Relaxed structures from a DFT study of CoCp2 adsorbed on chlorinated monoclinic HfO2(-111), with 2.3 terminal Cl and 6.9 bridging Cl per nm²

They can include metastable forms and reference structures, such as a clean host or a free molecule. Learned potentials proposed many of the starting structures, and made any amorphous part.

A slab (C10Cl24CoH10Hf36O60, net moment 1 μB), relaxed in r2SCAN+rVV10 with the first 42 atoms held:
141
Lattice="11.8704 0 0 -4.9449 11.0328 0 0 0 32" pbc="T T F"
Cl 4.511 2.11 5
Cl -1.092 5.788 5.001
Cl 5.171 9.465 5
Cl -0.351 2.509 5.469
Cl 5.913 6.187 5.468
Cl 0.31 9.863 5.469
Cl 7.944 3.608 5.684
Cl 2.34 7.286 5.684
Cl -3.265 10.963 5.684
Cl 7.888 0.628 5.99
Cl 2.283 4.305 5.99
Cl -3.322 7.982 5.99
O 10.39 0.469 7.192
Hf 9.594 2.335 7.177
O 4.785 4.146 7.191
Hf 3.989 6.012 7.177
O -0.821 7.824 7.192
Hf -1.616 9.69 7.177
Hf 3.752 2.41 7.281
Hf -1.853 6.087 7.281
Hf 4.412 9.765 7.281
O 4.139 0.48 7.472
O -1.466 4.158 7.473
O 4.799 7.835 7.473
Hf 6.124 0.074 7.667
Hf 0.519 3.752 7.667
Hf 6.784 7.429 7.666
O 1.78 2.051 7.759
O 8.045 5.729 7.76
O 2.44 9.406 7.759
Hf 0.452 0.42 7.875
Hf 6.717 4.098 7.874
Hf 1.112 7.775 7.874
O 5.896 2.092 8.122
O 0.29 5.77 8.122
O 6.556 9.447 8.122
O -0.585 2.196 8.509
O 5.681 5.873 8.509
O 0.076 9.551 8.509
O 8.383 2.891 8.671
O 2.777 6.569 8.671
O -2.828 10.246 8.671
O 3.761 2.92 9.39
O -1.845 6.599 9.392
O 4.417 10.276 9.388
O 6.622 0.191 9.748
O 1.02 3.87 9.748
O 7.283 7.542 9.747
O 0.228 0.29 9.985
O 6.495 3.963 9.985
O 0.889 7.643 9.985
Hf 5.438 2.03 10.284
Hf -0.168 5.712 10.284
Hf 6.098 9.384 10.285
O 4.191 0.408 10.455
O -1.411 4.086 10.453
O 4.853 7.763 10.457
Hf -0.273 2.316 10.622
Hf 5.996 5.988 10.623
Hf 0.385 9.668 10.62
Hf 8.528 3.475 10.666
Hf 2.924 7.154 10.667
Hf -2.687 10.826 10.669
O 9.673 1.691 10.83
O 4.065 5.368 10.827
O -1.537 9.043 10.833
Hf 8.428 0.062 10.979
Hf 2.823 3.742 10.98
Hf -2.788 7.42 10.984
O 1.756 1.822 11.294
O 8.031 5.492 11.289
O 2.413 9.174 11.295
O 7.238 1.91 11.519
O 1.635 5.589 11.519
O -3.978 9.263 11.509
O 4.498 2.841 11.889
O -1.106 6.52 11.89
O 5.152 10.205 11.882
O -0.122 2.904 12.647
O 6.143 6.547 12.639
O 0.53 10.25 12.644
O 8.848 3.585 12.755
O 3.249 7.266 12.753
O -2.374 10.937 12.75
O 7.968 0 13.144
O 2.377 3.683 13.145
O -3.242 7.348 13.146
Hf 1.545 1.678 13.402
Hf 7.811 5.353 13.404
Hf 2.206 9.032 13.409
O 0.205 0.068 13.53
O 6.476 3.726 13.526
O 0.869 7.411 13.514
Hf 7.734 2.018 13.575
Hf 2.14 5.704 13.573
Hf -3.517 9.377 13.582
O 9.719 1.617 13.814
O 4.121 5.301 13.833
O -1.515 8.967 13.826
Hf 4.499 3.366 13.984
Hf -1.109 7.043 13.978
Hf 5.153 10.709 13.986
O 3.451 1.626 14.127
Hf -1.359 3.441 14.138
O -2.149 5.306 14.139
Hf 4.931 7.136 14.138
O 4.103 8.989 14.141
Hf -0.711 10.79 14.123
Cl 5.977 1.454 15.262
Cl 0.386 5.136 15.257
Cl 6.632 8.834 15.323
Cl 0.318 2.165 15.62
Cl 6.598 5.852 15.611
Cl 0.961 9.516 15.609
Cl 8.597 3.246 15.83
Cl 2.995 6.932 15.823
Cl -2.614 10.604 15.829
Cl 3.789 3.646 16.311
Cl -1.771 7.329 16.33
Cl 4.433 11.027 16.303
H -4.863 10.974 17.704
H -3.684 8.549 17.836
H 3.06 1.347 18.011
H -0.814 9.9 18.102
C 7.168 10.385 18.593
C 7.77 9.108 18.66
C 3.261 0.764 18.896
C -1.11 10.505 18.945
Co -3.003 10.458 19.773
C 6.858 10.794 19.93
C 7.829 8.724 20.04
H 11.357 0.705 20.207
C 2.938 1.149 20.238
C -1.074 10.093 20.318
H 8.263 7.81 20.415
H 2.461 2.074 20.524
H -0.716 9.139 20.675
C 7.219 9.745 20.819
C 3.364 0.119 21.121
H 7.126 9.758 21.894
H 3.248 0.108 22.193

A slab (C10Cl24CoH10Hf36O60, net moment 1 μB), relaxed in r2SCAN+rVV10 with the first 42 atoms held:
141
Lattice="11.8704 0 0 -4.9449 11.0328 0 0 0 32" pbc="T T F"
Cl 4.511 2.11 5
Cl -1.092 5.788 5.001
Cl 5.171 9.465 5
Cl -0.351 2.509 5.469
Cl 5.913 6.187 5.468
Cl 0.31 9.863 5.469
Cl 7.944 3.608 5.684
Cl 2.34 7.286 5.684
Cl -3.265 10.963 5.684
Cl 7.888 0.628 5.99
Cl 2.283 4.305 5.99
Cl -3.322 7.982 5.99
O 10.39 0.469 7.192
Hf 9.594 2.335 7.177
O 4.785 4.146 7.191
Hf 3.989 6.012 7.177
O -0.821 7.824 7.192
Hf -1.616 9.69 7.177
Hf 3.752 2.41 7.281
Hf -1.853 6.087 7.281
Hf 4.412 9.765 7.281
O 4.139 0.48 7.472
O -1.466 4.158 7.473
O 4.799 7.835 7.473
Hf 6.124 0.074 7.667
Hf 0.519 3.752 7.667
Hf 6.784 7.429 7.666
O 1.78 2.051 7.759
O 8.045 5.729 7.76
O 2.44 9.406 7.759
Hf 0.452 0.42 7.875
Hf 6.717 4.098 7.874
Hf 1.112 7.775 7.874
O 5.896 2.092 8.122
O 0.29 5.77 8.122
O 6.556 9.447 8.122
O -0.585 2.196 8.509
O 5.681 5.873 8.509
O 0.076 9.551 8.509
O 8.383 2.891 8.671
O 2.777 6.569 8.671
O -2.828 10.246 8.671
O 3.757 2.92 9.388
O -1.844 6.598 9.391
O 4.421 10.277 9.392
O 6.621 0.188 9.748
O 1.017 3.869 9.748
O 7.286 7.548 9.748
O 0.229 0.288 9.986
O 6.494 3.967 9.984
O 0.888 7.641 9.985
Hf 5.438 2.03 10.285
Hf -0.167 5.707 10.284
Hf 6.097 9.388 10.284
O 4.191 0.408 10.456
O -1.415 4.086 10.455
O 4.854 7.763 10.452
Hf -0.276 2.316 10.624
Hf 5.993 5.992 10.622
Hf 0.389 9.665 10.62
Hf 8.523 3.473 10.671
Hf 2.923 7.151 10.665
Hf -2.682 10.832 10.666
O 9.673 1.689 10.835
O 4.068 5.368 10.83
O -1.541 9.045 10.828
Hf 8.423 0.066 10.983
Hf 2.824 3.739 10.98
Hf -2.782 7.417 10.98
O 1.75 1.82 11.296
O 8.022 5.499 11.295
O 2.426 9.17 11.284
O 7.234 1.91 11.51
O 1.632 5.588 11.518
O -3.971 9.265 11.521
O 4.492 2.848 11.882
O -1.108 6.517 11.891
O 5.16 10.198 11.891
O 6.144 6.583 12.646
O 0.539 10.228 12.633
O -0.137 2.895 12.652
O 8.843 3.584 12.755
O 3.243 7.263 12.751
O -2.361 10.943 12.754
O 2.362 3.68 13.144
O -3.228 7.359 13.148
O 3.027 11.026 13.143
Hf 1.539 1.681 13.41
Hf 7.809 5.356 13.408
Hf 2.21 9.031 13.395
O 0.208 0.054 13.518
O 6.471 3.744 13.525
O 0.87 7.407 13.528
Hf 7.704 2.025 13.581
Hf 2.127 5.698 13.572
Hf -3.471 9.38 13.57
O 9.7 1.611 13.836
O 4.113 5.295 13.813
O -1.489 8.979 13.833
Hf 4.493 3.358 13.991
Hf -1.106 7.043 13.985
Hf 5.155 10.718 13.981
O 3.439 1.634 14.133
Hf -1.373 3.435 14.144
O -2.158 5.306 14.145
Hf 4.91 7.116 14.139
O 4.117 8.979 14.137
Hf -0.68 10.815 14.122
Cl 5.966 1.479 15.29
Cl 0.379 5.128 15.261
Cl 6.654 8.823 15.266
Cl 0.303 2.154 15.615
Cl 6.583 5.847 15.613
Cl 1.001 9.539 15.6
Cl 8.587 3.239 15.847
Cl 2.994 6.915 15.836
Cl -2.589 10.612 15.839
Cl 3.794 3.656 16.309
Cl -1.77 7.338 16.324
Cl 4.453 10.986 16.326
H 4.545 0.488 17.742
H 7.211 0.982 17.739
H 2.855 8.899 17.979
H 0.224 8.299 18.07
C 5.163 0.718 18.596
C 6.549 0.993 18.591
C 0.871 8.489 18.913
C 2.252 8.789 18.867
Co 1.218 10.352 19.743
C 4.71 0.744 19.956
C 6.957 1.182 19.951
C 2.69 9.03 20.209
H 3.7 0.55 20.282
H 7.968 1.376 20.277
C 0.457 8.531 20.286
H 3.689 9.317 20.498
H -0.55 8.367 20.639
C 5.81 1.081 20.788
C 1.592 8.814 21.091
H 5.796 1.164 21.863
H 1.602 8.929 22.163

A slab (C10Cl24CoH10Hf36O60, net moment 1 μB), relaxed in r2SCAN+rVV10 with the first 42 atoms held:
141
Lattice="11.8704 0 0 -4.9449 11.0328 0 0 0 32" pbc="T T F"
Cl 4.511 2.11 5
Cl -1.092 5.788 5.001
Cl 5.171 9.465 5
Cl -0.351 2.509 5.469
Cl 5.913 6.187 5.468
Cl 0.31 9.863 5.469
Cl 7.944 3.608 5.684
Cl 2.34 7.286 5.684
Cl -3.265 10.963 5.684
Cl 7.888 0.628 5.99
Cl 2.283 4.305 5.99
Cl -3.322 7.982 5.99
O 10.39 0.469 7.192
Hf 9.594 2.335 7.177
O 4.785 4.146 7.191
Hf 3.989 6.012 7.177
O -0.821 7.824 7.192
Hf -1.616 9.69 7.177
Hf 3.752 2.41 7.281
Hf -1.853 6.087 7.281
Hf 4.412 9.765 7.281
O 4.139 0.48 7.472
O -1.466 4.158 7.473
O 4.799 7.835 7.473
Hf 6.124 0.074 7.667
Hf 0.519 3.752 7.667
Hf 6.784 7.429 7.666
O 1.78 2.051 7.759
O 8.045 5.729 7.76
O 2.44 9.406 7.759
Hf 0.452 0.42 7.875
Hf 6.717 4.098 7.874
Hf 1.112 7.775 7.874
O 5.896 2.092 8.122
O 0.29 5.77 8.122
O 6.556 9.447 8.122
O -0.585 2.196 8.509
O 5.681 5.873 8.509
O 0.076 9.551 8.509
O 8.383 2.891 8.671
O 2.777 6.569 8.671
O -2.828 10.246 8.671
O 3.761 2.92 9.391
O -1.844 6.599 9.392
O 4.418 10.275 9.388
O 6.622 0.191 9.748
O 1.021 3.87 9.748
O 7.281 7.543 9.747
O 0.229 0.29 9.985
O 6.494 3.963 9.985
O 0.889 7.643 9.986
Hf 5.439 2.029 10.284
Hf -0.169 5.711 10.284
Hf 6.098 9.385 10.285
O 4.191 0.408 10.454
O -1.411 4.086 10.452
O 4.851 7.763 10.456
Hf -0.273 2.315 10.622
Hf 5.994 5.987 10.62
Hf 0.384 9.67 10.623
Hf 8.529 3.474 10.664
Hf 2.923 7.154 10.666
Hf -2.687 10.828 10.671
O 9.673 1.69 10.83
O 4.064 5.367 10.827
O -1.537 9.044 10.835
Hf 8.429 0.061 10.98
Hf 2.823 3.739 10.98
Hf -2.788 7.421 10.983
O 1.757 1.822 11.295
O 8.031 5.493 11.284
O 2.41 9.175 11.296
O 7.237 1.91 11.517
O 1.634 5.587 11.521
O -3.976 9.265 11.51
O 4.498 2.839 11.89
O -1.106 6.521 11.891
O 5.152 10.202 11.882
O -0.121 2.906 12.645
O 6.144 6.55 12.633
O 0.524 10.25 12.652
O 8.848 3.585 12.751
O 3.244 7.265 12.754
O -2.367 10.939 12.755
O 7.967 0.002 13.144
O 2.377 3.681 13.148
O -3.239 7.348 13.143
Hf 1.545 1.678 13.408
Hf 7.816 5.353 13.395
Hf 2.199 9.036 13.41
O 0.206 0.066 13.525
O 6.476 3.729 13.528
O 0.869 7.409 13.518
Hf 7.732 2.02 13.571
Hf 2.135 5.702 13.57
Hf -3.506 9.38 13.581
O 9.718 1.617 13.813
O 4.117 5.301 13.833
O -1.51 8.965 13.835
Hf 4.499 3.365 13.985
Hf -1.11 7.04 13.981
Hf 5.154 10.713 13.991
O 3.448 1.629 14.144
Hf -1.355 3.438 14.139
O -2.148 5.301 14.136
Hf 4.925 7.137 14.122
O 4.099 8.989 14.133
Hf -0.713 10.79 14.144
Cl 5.984 1.45 15.26
Cl 0.389 5.146 15.266
Cl 6.626 8.834 15.29
Cl 0.318 2.169 15.613
Cl 6.606 5.861 15.599
Cl 0.963 9.508 15.615
Cl 8.599 3.237 15.836
Cl 3.017 6.934 15.84
Cl -2.623 10.595 15.847
Cl 3.833 3.659 16.323
Cl -1.815 7.306 16.325
Cl 4.455 11.01 16.31
H 7.888 8.367 17.745
H 5.217 7.898 17.759
H 8.424 5.236 17.956
H 5.788 4.667 18.093
C 5.841 8.119 18.611
C 7.23 8.382 18.601
C 6.451 4.85 18.925
C 7.835 5.133 18.854
Co 6.833 6.708 19.749
C 5.395 8.147 19.973
C 7.646 8.562 19.959
C 8.299 5.369 20.188
C 6.062 4.895 20.305
H 4.384 7.961 20.303
H -3.211 8.745 20.281
H 9.306 5.644 20.46
H 5.06 4.743 20.676
C 6.502 8.47 20.801
C 7.213 5.166 21.09
H 6.494 8.549 21.877
H 7.245 5.28 22.162

A slab (C10Cl24CoH10Hf36O60, net moment 1 μB), relaxed in r2SCAN+rVV10 with the first 42 atoms held:
141
Lattice="11.8704 0 0 -4.9449 11.0328 0 0 0 32" pbc="T T F"
Cl 4.511 2.11 5
Cl -1.092 5.788 5.001
Cl 5.171 9.465 5
Cl -0.351 2.509 5.469
Cl 5.913 6.187 5.468
Cl 0.31 9.863 5.469
Cl 7.944 3.608 5.684
Cl 2.34 7.286 5.684
Cl -3.265 10.963 5.684
Cl 7.888 0.628 5.99
Cl 2.283 4.305 5.99
Cl -3.322 7.982 5.99
O 10.39 0.469 7.192
Hf 9.594 2.335 7.177
O 4.785 4.146 7.191
Hf 3.989 6.012 7.177
O -0.821 7.824 7.192
Hf -1.616 9.69 7.177
Hf 3.752 2.41 7.281
Hf -1.853 6.087 7.281
Hf 4.412 9.765 7.281
O 4.139 0.48 7.472
O -1.466 4.158 7.473
O 4.799 7.835 7.473
Hf 6.124 0.074 7.667
Hf 0.519 3.752 7.667
Hf 6.784 7.429 7.666
O 1.78 2.051 7.759
O 8.045 5.729 7.76
O 2.44 9.406 7.759
Hf 0.452 0.42 7.875
Hf 6.717 4.098 7.874
Hf 1.112 7.775 7.874
O 5.896 2.092 8.122
O 0.29 5.77 8.122
O 6.556 9.447 8.122
O -0.585 2.196 8.509
O 5.681 5.873 8.509
O 0.076 9.551 8.509
O 8.383 2.891 8.671
O 2.777 6.569 8.671
O -2.828 10.246 8.671
O 3.759 2.921 9.392
O -1.846 6.597 9.389
O 4.422 10.276 9.39
O 6.625 0.193 9.748
O 1.016 3.864 9.749
O 7.284 7.547 9.748
O 0.229 0.286 9.986
O 6.495 3.967 9.986
O 0.887 7.644 9.985
Hf 5.436 2.035 10.285
Hf -0.164 5.706 10.285
Hf 6.099 9.383 10.281
O 4.193 0.408 10.451
O -1.413 4.085 10.457
O 4.852 7.763 10.453
Hf -0.271 2.311 10.623
Hf 5.99 5.993 10.623
Hf 0.387 9.669 10.621
Hf 8.529 3.476 10.666
Hf 2.918 7.149 10.668
Hf -2.681 10.831 10.665
O 9.671 1.689 10.829
O 4.069 5.366 10.832
O -1.538 9.046 10.831
Hf 8.424 0.064 10.976
Hf 2.82 3.742 10.987
Hf -2.781 7.416 10.978
O 1.761 1.815 11.292
O 8.019 5.497 11.296
O 2.416 9.178 11.29
O 7.239 1.912 11.518
O 1.63 5.584 11.512
O -3.972 9.265 11.517
O 4.498 2.839 11.891
O -1.111 6.523 11.884
O 5.156 10.193 11.889
O -0.124 2.878 12.642
O 6.138 6.577 12.648
O 0.535 10.255 12.646
O 3.239 7.265 12.746
O 8.851 3.588 12.754
O -2.359 10.941 12.754
O 7.981 0.004 13.14
O 2.366 3.669 13.149
O -3.238 7.357 13.146
Hf 1.548 1.677 13.406
Hf 7.81 5.356 13.408
Hf 2.203 9.034 13.401
O 0.208 0.05 13.516
O 6.474 3.736 13.522
O 0.87 7.415 13.528
Hf 7.736 2.026 13.571
Hf 2.106 5.701 13.585
Hf -3.473 9.376 13.567
O 9.718 1.622 13.834
O 4.105 5.288 13.81
O -1.49 8.97 13.82
Hf 4.495 3.362 13.992
Hf -1.105 7.034 13.985
Hf 5.155 10.721 13.969
O 3.452 1.624 14.149
Hf -1.341 3.454 14.138
O -2.159 5.311 14.137
Hf 4.887 7.113 14.13
O 4.104 8.985 14.142
Hf -0.694 10.795 14.144
Cl 6.634 8.815 15.25
Cl 5.994 1.458 15.264
Cl 0.374 5.133 15.298
Cl 0.324 2.158 15.612
Cl 6.577 5.847 15.615
Cl 0.984 9.518 15.613
Cl 8.601 3.258 15.827
Cl 2.986 6.907 15.835
Cl -2.617 10.585 15.833
Cl 3.838 3.662 16.323
Cl -1.774 7.331 16.316
Cl 4.448 11.019 16.307
H 7.882 7.927 17.759
H 6.67 10.344 17.828
H 3.804 8.805 17.909
H 4.941 6.358 18.043
C 7.665 8.516 18.636
C 7.045 9.784 18.672
C 4.07 8.266 18.806
C 4.681 6.994 18.876
Co 5.916 8.418 19.74
C 7.92 8.114 19.988
C 6.915 10.17 20.047
C 3.951 8.766 20.143
C 4.934 6.702 20.256
H 8.365 7.177 20.287
H 11.398 0.046 20.4
H 3.55 9.73 20.416
H 5.415 5.81 20.629
C 7.507 9.162 20.856
C 4.433 7.774 21.043
H 7.554 9.154 21.934
H 4.485 7.856 22.117

A slab (C10Cl24CoH10Hf36O60, net moment 1 μB), relaxed in r2SCAN+rVV10 with the first 42 atoms held:
141
Lattice="11.8704 0 0 -4.9449 11.0328 0 0 0 32" pbc="T T F"
Cl 4.511 2.11 5
Cl -1.092 5.788 5.001
Cl 5.171 9.465 5
Cl -0.351 2.509 5.469
Cl 5.913 6.187 5.468
Cl 0.31 9.863 5.469
Cl 7.944 3.608 5.684
Cl 2.34 7.286 5.684
Cl -3.265 10.963 5.684
Cl 7.888 0.628 5.99
Cl 2.283 4.305 5.99
Cl -3.322 7.982 5.99
O 10.39 0.469 7.192
Hf 9.594 2.335 7.177
O 4.785 4.146 7.191
Hf 3.989 6.012 7.177
O -0.821 7.824 7.192
Hf -1.616 9.69 7.177
Hf 3.752 2.41 7.281
Hf -1.853 6.087 7.281
Hf 4.412 9.765 7.281
O 4.139 0.48 7.472
O -1.466 4.158 7.473
O 4.799 7.835 7.473
Hf 6.124 0.074 7.667
Hf 0.519 3.752 7.667
Hf 6.784 7.429 7.666
O 1.78 2.051 7.759
O 8.045 5.729 7.76
O 2.44 9.406 7.759
Hf 0.452 0.42 7.875
Hf 6.717 4.098 7.874
Hf 1.112 7.775 7.874
O 5.896 2.092 8.122
O 0.29 5.77 8.122
O 6.556 9.447 8.122
O -0.585 2.196 8.509
O 5.681 5.873 8.509
O 0.076 9.551 8.509
O 8.383 2.891 8.671
O 2.777 6.569 8.671
O -2.828 10.246 8.671
O 3.761 2.921 9.39
O -1.846 6.598 9.392
O 4.419 10.274 9.389
O 6.624 0.191 9.748
O 1.019 3.87 9.748
O 7.281 7.542 9.749
O 0.227 0.288 9.985
O 6.494 3.964 9.985
O 0.89 7.644 9.986
Hf 5.439 2.028 10.281
Hf -0.17 5.712 10.285
Hf 6.101 9.383 10.284
O 4.191 0.408 10.452
O -1.413 4.085 10.452
O 4.852 7.762 10.457
Hf -0.274 2.314 10.622
Hf 5.994 5.989 10.623
Hf 0.384 9.67 10.623
Hf 8.528 3.476 10.665
Hf 2.923 7.154 10.666
Hf -2.687 10.827 10.668
O 9.671 1.69 10.831
O 4.065 5.367 10.829
O -1.536 9.044 10.832
Hf 8.43 0.06 10.978
Hf 2.819 3.742 10.976
Hf -2.785 7.419 10.987
O 1.756 1.823 11.29
O 8.026 5.492 11.292
O 2.414 9.175 11.296
O 7.238 1.91 11.517
O 1.633 5.59 11.518
O -3.975 9.262 11.512
O 4.496 2.837 11.889
O -1.108 6.517 11.891
O 5.154 10.2 11.884
O -0.126 2.9 12.647
O 6.14 6.556 12.642
O 0.533 10.255 12.648
O -2.367 10.943 12.746
O 8.85 3.585 12.754
O 3.245 7.265 12.754
O 7.972 0.002 13.146
O 2.375 3.681 13.14
O -3.24 7.346 13.149
Hf 1.541 1.678 13.401
Hf 7.813 5.354 13.406
Hf 2.203 9.033 13.408
O 0.209 0.059 13.527
O 6.473 3.728 13.517
O 0.868 7.413 13.522
Hf 7.736 2.021 13.567
Hf 2.129 5.704 13.571
Hf -3.499 9.378 13.584
O 9.719 1.615 13.82
O 4.111 5.299 13.835
O -1.501 8.965 13.809
Hf 4.494 3.366 13.969
Hf -1.111 7.04 13.992
Hf 5.16 10.711 13.985
O 3.443 1.629 14.142
Hf -1.355 3.44 14.145
O -2.154 5.301 14.149
Hf 4.923 7.131 14.138
O 4.106 8.988 14.137
Hf -0.718 10.791 14.131
Cl 5.974 1.459 15.25
Cl 0.387 5.135 15.264
Cl 6.639 8.811 15.297
Cl 0.323 2.163 15.614
Cl 6.588 5.836 15.612
Cl 0.971 9.524 15.616
Cl 8.592 3.23 15.834
Cl 2.995 6.935 15.827
Cl -2.621 10.584 15.835
Cl 3.789 3.663 16.308
Cl -1.77 7.34 16.323
Cl 4.488 11.009 16.316
H 7.223 0.536 17.788
H 6.013 2.956 17.814
H 3.132 1.434 17.91
H -0.681 10.019 18.067
C 6.998 1.136 18.655
C 6.383 2.407 18.667
C 3.395 0.902 18.812
C -0.941 10.662 18.894
Co 5.241 1.058 19.747
C 7.243 0.754 20.015
C 6.24 2.811 20.035
C 3.277 1.414 20.144
C -0.692 10.38 20.277
H 2.74 10.854 20.331
H 2.879 2.382 20.408
H 5.776 3.725 20.371
H -0.214 9.49 20.658
C 6.824 1.813 20.864
C 3.755 0.428 21.053
H 6.862 1.821 21.942
H 3.807 0.52 22.126

A slab (C10Cl24CoH10Hf36O60, net moment 1 μB), relaxed in r2SCAN+rVV10 with the first 42 atoms held:
141
Lattice="11.8704 0 0 -4.9449 11.0328 0 0 0 32" pbc="T T F"
Cl 4.511 2.11 5
Cl -1.092 5.788 5.001
Cl 5.171 9.465 5
Cl -0.351 2.509 5.469
Cl 5.913 6.187 5.468
Cl 0.31 9.863 5.469
Cl 7.944 3.608 5.684
Cl 2.34 7.286 5.684
Cl -3.265 10.963 5.684
Cl 7.888 0.628 5.99
Cl 2.283 4.305 5.99
Cl -3.322 7.982 5.99
O 10.39 0.469 7.192
Hf 9.594 2.335 7.177
O 4.785 4.146 7.191
Hf 3.989 6.012 7.177
O -0.821 7.824 7.192
Hf -1.616 9.69 7.177
Hf 3.752 2.41 7.281
Hf -1.853 6.087 7.281
Hf 4.412 9.765 7.281
O 4.139 0.48 7.472
O -1.466 4.158 7.473
O 4.799 7.835 7.473
Hf 6.124 0.074 7.667
Hf 0.519 3.752 7.667
Hf 6.784 7.429 7.666
O 1.78 2.051 7.759
O 8.045 5.729 7.76
O 2.44 9.406 7.759
Hf 0.452 0.42 7.875
Hf 6.717 4.098 7.874
Hf 1.112 7.775 7.874
O 5.896 2.092 8.122
O 0.29 5.77 8.122
O 6.556 9.447 8.122
O -0.585 2.196 8.509
O 5.681 5.873 8.509
O 0.076 9.551 8.509
O 8.383 2.891 8.671
O 2.777 6.569 8.671
O -2.828 10.246 8.671
O 3.76 2.922 9.391
O -1.848 6.598 9.389
O 4.422 10.275 9.39
O 6.625 0.192 9.748
O 1.016 3.865 9.748
O 7.282 7.547 9.748
O 0.229 0.286 9.985
O 6.495 3.966 9.985
O 0.888 7.644 9.985
Hf 5.437 2.034 10.282
Hf -0.167 5.708 10.287
Hf 6.099 9.383 10.283
O 4.194 0.409 10.452
O -1.412 4.085 10.456
O 4.85 7.763 10.456
Hf -0.27 2.31 10.622
Hf 5.989 5.993 10.623
Hf 0.388 9.669 10.62
Hf 8.53 3.478 10.665
Hf 2.918 7.148 10.671
Hf -2.682 10.83 10.665
O 9.67 1.69 10.828
O 4.068 5.366 10.834
O -1.537 9.047 10.829
Hf 8.428 0.062 10.978
Hf 2.815 3.744 10.984
Hf -2.781 7.417 10.98
O 1.765 1.815 11.289
O 8.017 5.497 11.295
O 2.417 9.176 11.293
O 7.24 1.912 11.517
O 1.628 5.585 11.513
O -3.973 9.264 11.518
O 4.501 2.845 11.888
O -1.114 6.526 11.884
O 5.158 10.196 11.89
O -0.119 2.875 12.638
O 0.54 10.26 12.642
O 6.131 6.572 12.65
O 8.854 3.589 12.752
O 3.235 7.259 12.754
O -2.365 10.938 12.753
O 7.982 0.005 13.144
O 2.367 3.67 13.145
O -3.244 7.355 13.146
Hf 1.548 1.674 13.403
Hf 7.81 5.358 13.408
Hf 2.205 9.031 13.403
O 0.209 0.05 13.523
O 6.476 3.734 13.519
O 0.866 7.417 13.528
Hf 7.745 2.027 13.564
Hf 2.097 5.699 13.59
Hf -3.481 9.373 13.572
O 9.724 1.625 13.834
O 4.096 5.289 13.831
O -1.495 8.971 13.808
Hf 4.495 3.365 13.973
Hf -1.109 7.034 13.994
Hf 5.158 10.722 13.982
O 3.461 1.624 14.132
Hf -1.332 3.458 14.133
O -2.159 5.31 14.136
Hf 4.892 7.114 14.139
O 4.109 8.985 14.133
Hf -0.697 10.791 14.131
Cl 5.999 1.461 15.255
Cl 0.37 5.151 15.317
Cl 6.637 8.817 15.264
Cl 0.329 2.168 15.608
Cl 6.576 5.844 15.613
Cl 0.968 9.514 15.607
Cl 8.608 3.257 15.827
Cl 2.994 6.924 15.847
Cl -2.608 10.603 15.831
Cl 3.797 3.636 16.316
Cl -1.83 7.349 16.301
Cl 4.447 11.012 16.316
H 4.448 1.095 17.631
H 6.348 3.772 17.621
H 6.971 0.104 17.835
C 4.929 0.744 18.531
C 6.266 0.232 18.644
C 6.509 3.664 18.681
H 8.586 2.834 18.796
C 7.699 3.171 19.31
H 4.561 4.342 19.523
Co 6.079 1.96 19.726
C 5.562 3.977 19.692
C 4.365 0.791 19.826
C 1.57 10.978 20.009
H 3.385 1.166 20.078
H 2.495 10.607 20.42
C 5.363 0.346 20.748
C 7.47 3.136 20.704
C 6.133 3.6 20.939
H 8.154 2.773 21.455
H 5.255 0.301 21.822
H 5.649 3.661 21.902
